crystal	space group	case	functional	remark	result
loss of one H atom from adsorbed CH₃NH to the Ru(101̄1) surface, leaving CH₃N* and H*	-	-	rev-vdW-DF2	-	N-H distance in the transition state (breaking bond) 1.43 Å; magnitude of the transition state's imaginary frequency (rigid slab) 1173 cm-1; net Bader charge on the adsorbate in the transition state -0.47 e; zero-point correction to the forward barrier -0.22 eV
amorphous SiO2 with 4.1 OH per nm²	-	H2O adsorbed on a full inhibitor layer of butylphosphonic acid (bound by BuPO3H2 + OH* → PC4H10O3* + H2O; 3.4 per nm²), 1.45 nm² cell	transition-state theory on HSE06-D3(BJ)//r2SCAN+rVV10	r2SCAN+rVV10 missed its lab check on layers' densities and losses; one patch of a glass that a learned potential made; the slab has a lower form	Arrhenius activation energy of molecular desorption (250 °C) 0.76 eV; log10 of the rate constant of molecular desorption in s⁻¹ (150 °C) 7.0; log10 of the rate constant of molecular desorption in s⁻¹ (250 °C) 8.8; log10 of the rate constant of molecular desorption in s⁻¹ (350 °C) 10.0; log10 of the rate constant of molecular desorption in s⁻¹ (450 °C) 10.8
ZrNiP2	P4/nmm	r2SCAN structure	r2SCAN + Boltzmann transport with a constant mean free path	this method missed its lab check; the bands' parts of the mean Hall coefficient nearly cancel, so unequal scattering could change even its sign; so anisotropic that a polycrystal's value can lie far from the mean	apparent carrier density from the size of the mean Hall coefficient at 295 K 2.60 ×10²² cm⁻³; Hall mobility at 295 K per nm of mean free path 1.19 cm²/(V s)
an interstitial O2 molecule in amorphous In-Ga-Zn oxide (In:Ga:Zn = 2:1:1)	-	at a site beside a void where it rests at charge 0 as a triplet O2 molecule, with O bonded to In at 2.54 Å, In at 2.57 Å, and O bonded to no metal	HSE06	a learned potential made the glass; not checked against measurements, and a related check on crystals missed; one site in one model; includes a lasting rearrangement of the glass	effective correlation energy U 0.21 eV